First-principles data

formula	system	functional	remark	result
a-HfO₂ with a surface OH coverage of 6.7 per nm²	(cyclopentadienyl)tris(dimethylamido)zirconium adsorbed on a full inhibitor layer of butanethiol (bound by BuSH + OH* → C4H9S* + H2O; 3.3 per nm²), less one molecule per cell,, cell footprint 1.19 nm²	transition-state theory on HSE06-D3(BJ)//r²SCAN+rVV10	not checked against measurements; one patch of a glass that a learned potential made; with estimated vibrations	Arrhenius E_a for molecular desorption at 250 °C 0.96 eV; base-10 logarithm of the rate constant for desorption of the intact molecule in s⁻¹ at 150 °C 7.5; base-10 logarithm of the rate constant for desorption of the intact molecule in s⁻¹ at 250 °C 9.8; base-10 logarithm of the rate constant for desorption of the intact molecule in s⁻¹ at 350 °C 11.2
a-SiO₂ with a surface OH coverage of 4.1 per nm²	(1,3-cyclohexadiene)(methylcyclopentadienyl)iridium adsorbed, cell footprint 1.45 nm²	transition-state theory on r²SCAN+rVV10	not checked against measurements; one patch of a glass that a learned potential made; the slab has a lower form	Arrhenius E_a for molecular desorption at 250 °C 1.01 eV; log10 A (s⁻¹), molecular desorption, 250 °C 17.9; base-10 logarithm of the rate constant for desorption of the intact molecule in s⁻¹ at 150 °C 5.9; base-10 logarithm of the rate constant for desorption of the intact molecule in s⁻¹ at 250 °C 8.2; base-10 logarithm of the rate constant for desorption of the intact molecule in s⁻¹ at 350 °C 9.8; base-10 logarithm of the rate constant for desorption of the intact molecule in s⁻¹ at 450 °C 10.9